{"formula": "Y2Pd2Ga3", "sg": "#12", "case": "neutral point defect Pd(Y), calculated in a cell of 28 atoms", "xc": "DFT (r2SCAN)", "mean radial shift ⟨Δr⟩ of the defect's first neighbours (negative if inward) [angstrom]": -0.057, "maximum host-atom displacement [angstrom]": 0.345}